First-principles data

La₃N₂S (P-3m1, trigonal) by r2SCAN+SOC → V/N 20.8 Å³ per atom
V₄MoWNi₂ (Cmmm, orthorhombic) by PET-OMat-S (machine-learned potential) → V/N 13.4 Å³ per atom
Co4Se5S3 (R3) by DFT (PBEsol) → V/N 14.7 Å³ per atom
Ba₂Si (dibarium silicide) (Pnma, orthorhombic) by DFT (PBEsol) → V/N 36.2 Å³ per atom
ordered AlP₀.₇₅As₀.₂₅ (P3m1, trigonal) by PET-OMat-S+D3(BJ) (machine-learned potential) → V/N 20.9 Å³ per atom
KHgS (C2/m, monoclinic) by DFT (r2SCAN) → V/N 28.3 Å³ per atom
Nb2WSi6 (C222) by mBEEF → V/N 13.8 Å³ per atom
YMo₃WCu₃O₁₂ (R-3, rhombohedral) by DFT (PBEsol) → V/N 10.6 Å³ per atom
InGa₂Al₂P₅ (I-4m2, tetragonal) by DFT (PBEsol) → V/N 21.2 Å³ per atom
Ba₂CaBiO₆ (R-3, rhombohedral) by MACE-MPA-0 (machine-learned potential) → V/N 17.1 Å³ per atom
U₂O₂Cl₅ (Cmmm, orthorhombic) by rMS-RPBEl → V/N 27.3 Å³ per atom
Cs₄CuAgAs₂ (C2/m, monoclinic) by vdW-DF2 → V/N 39.3 Å³ per atom